DFT results

vacuum-separated ZrO2 (110) slab containing 6 cation planes and constructed from the tetragonal structure (space group P42/nmc), indexed on a 3.6 × 3.6 × 5.2 Å cell, with 4 H2O taken up on each face per 26 Å² cell; r2SCAN+rVV10 (remark: not checked against measurements); average bond length d_avg between surface OH and its 2 coordinating cations 2.22 Å; Bader group charge averaged over surface OH species with 2-fold cation coordination -0.69 e; mean Bader charge of surface H2O species with no bonded cation neighbors 0.00 e
unsupported 5-cation-layer (111) slab cleaved from ferroelectric o-Hf0.5Zr0.5O2 (Pca21), polar axis c, Hf and Zr in alternate planes, with 3 H2O taken up on each face and 1 × (H⁺ taken off on the positive face and H⁺ added on the negative face) per 45 Å² cell; r2SCAN+rVV10 (remark: not checked against measurements); mean length of the bonds from OH to its 2 coordinating metal ions at the positive polar termination 2.16 Å; mean Bader charge on OH bonded to 2 cations at the positive polar face -0.70 e; mean bond length ⟨d⟩ between H2O and its 1 cation neighbour on the face with positive bound charge 2.29 Å; average Bader charge of H2O coordinated to 1 cation on the positively polarized surface -0.01 e
freestanding (001)-oriented antipolar Pbca HfO2 thin film with a thickness of 6 cation layers, indexed on a 10.0 × 5.2 × 5.0 Å cell, with 2 HF taken up on each face per 52 Å² cell; r2SCAN+rVV10 (remark: not checked against measurements); average bond length d_avg between surface OH and its 2 coordinating cations 2.17 Å; Bader group charge averaged over surface OH species with 2-fold cation coordination -0.67 e